| Formula | System | Functional | Remark | Spin-up minus spin-down s-electron count in the atomic PAW sphere [electrons] | p-projected spin density integrated over the atomic PAW sphere [electrons] | l = 2 spin population in the atom's PAW augmentation sphere [electrons] |
|---|---|---|---|---|---|---|
| a-InGaZnO4 (low density, 4.75 g/cc) | Ga atom (neighbours O at 1.88, 1.90 and 1.92 Å; nearest metal Ga at 2.81 Å; 1.78 Å from the defect) with the most spin in its sphere at an O vacancy holding two H (charge +1; as H2; the missing O was bonded to 1 Ga and 2 Zn; nearest metals Ga at 1.8 Å, Zn at 2.6 Å, Zn at 2.8 Å, In at 3.1 Å and Ga at 3.7 Å) | LAK on r²SCAN geometries | a learned potential made the glass; the structure isn't a minimum in HSE06; this form is never the stable one in HSE06 | 0.152 | 0.111 | 0.004 |